First-principles data

CSi2Ge (space group Pmn21) was studied in r2SCAN+rVV10 (remark: doubtful: it includes the strain energy of another functional's geometry), where its CSi$_{3}$–CGe$_{3}$ mixing energy (Pmmn endmembers as reference) equals 9.914 meV atom⁻¹.